DFT (PBEsol) gives orthorhombic TiZrHfSiO₈ (Imm2) a static k value of 88.3.